Simulation summary

crystal & space group & method & result & expt. \\
\hline
cubic Pt$_2$Pb & Fd$\bar{3}$m & r2SCAN+rVV10 & ρ 17.55 g/cc; E$_{compound}$ − E$_{competing}$ phases 36 meV atom⁻¹; cohesive energy per atom 5.27 eV per atom; density of states at the Fermi energy 0.42 per eV per atom & - \\
tetragonal Sm$_3$Ta$_2$N$_6$ & I4/mmm & r²SCAN & ρ 9.48 g/cc; E$_{compound}$ − E$_{competing}$ phases -4 meV atom⁻¹; density of states at the Fermi energy 0.12 per eV per atom & - \\
cubic RuIrP & F$\bar{4}$3m & r²SCAN & ρ 12.75 g/cc; cohesive energy per atom 6.04 eV per atom; density of states at the Fermi energy 0.81 per eV per atom & - \\
orthorhombic Lu$_4$Ni$_2$C$_4$N & Pmm2 & r2SCAN+rVV10 & ρ 10.51 g/cc; E$_{compound}$ − E$_{competing}$ phases 31 meV atom⁻¹; cohesive energy per atom 6.58 eV per atom; density of states at the Fermi energy 0.28 per eV per atom & - \\
tetragonal CsIn$_2$As$_2$ & I4/mmm & r2SCAN+rVV10 & ρ 5.36 g/cc; E$_{compound}$ − E$_{competing}$ phases 59 meV atom⁻¹; cohesive energy per atom 2.88 eV per atom; density of states at the Fermi energy 0.20 per eV per atom & - \\
Ag3VO4 & P-43n & r²SCAN & ρ 6.41 g/cc; E$_{compound}$ − E$_{competing}$ phases 33 meV atom⁻¹; cohesive energy per atom 4.31 eV per atom & - \\
tetragonal Tl$_2$MgF$_4$ & I4/mmm & r2SCAN+rVV10 & ρ 7.60 g/cc; E$_{compound}$ − E$_{competing}$ phases -4 meV atom⁻¹; cohesive energy per atom 4.20 eV per atom & - \\
cubic tellurium trioxide & Fd$\bar{3}$m & r²SCAN & ρ 4.63 g/cc; E$_{compound}$ − E$_{competing}$ phases 28 meV atom⁻¹; cohesive energy per atom 3.60 eV per atom & TeO3 (R-3c): density 5.1 g/cm³ \\